Calculated properties

Calculations on the As_Se defect in CdHg2S2Se [Cmc21, orthorhombic] (1 out of 6) with DFT-r2SCAN yield a substitution energy of 1.9 eV.
Calculations on Pd5Ag [C2/m] with HISS yield a calculated band gap of 0.0 eV.
With DFT-r2SCAN, we obtain for a neutral Si vacancy in Cr6InSi [Pm-3] (32-atom cell) a mean outward shift of the defect site's first shell of neighbours of -0.079 Å and a largest shift of a host atom of 0.085 Å.
Calculations on Bi3CuSiSe7 [P63, hexagonal] with DFT-r2SCAN yield a formation energy of -0.4 eV/atom.